Formula	Space group	Case	Functional	Remark	Surface energy [J/m2]
fluorite-type cobalt disilicide(111) surface	Fm-3m	no spin	r²SCAN	-	1.67
orthorhombic RbBaSb(201) surface	Pnma	-	r²SCAN	-	0.36
monoclinic Pb3Bi2Te6(20-1) surface	C2/m	-	r2SCAN+rVV10	-	0.36
tetragonal LuMgAu2Sn2(100) surface	P-4m2	-	r²SCAN	-	1.11
cubic Ca6CuSn2N(210) surface	Fm-3m	-	r²SCAN	-	0.69
monoclinic LiW2O4I2Br3(100) surface	C2/c	-	r2SCAN+rVV10	-	0.10
Lu3BiMo2O12	P2/c	(11-2) surface	r2SCAN+U	-	0.95
BiGeTe3	Cmc21	(001) surface	r2SCAN+rVV10	-	0.14
orthorhombic YTaRhIrSb2(101) surface	I2_12_12_1	-	r²SCAN	-	1.67
chalcopyrite cadmium tin diarsenide(110) surface	-	-	r2SCAN+rVV10	-	0.68
tetragonal MgCdI4(112) surface	I-4	-	r²SCAN	-	0.14
Na2Sr2(SO4)3	I213	(321) surface	r²SCAN	perhaps lowered by a distortion	0.52
cubic Nb6InSb(211) surface	Pm-3	-	r²SCAN	-	1.95
trigonal Ag2Mg2CdTe4(10-12) surface	P-3m1	-	r2SCAN+rVV10	-	0.44
Cs6TlGaSb4	Cm	(10-1) surface	r²SCAN	may be polar	0.22
trigonal NaIrSe2(10-12) surface	P-3m1	-	r2SCAN+rVV10	-	0.82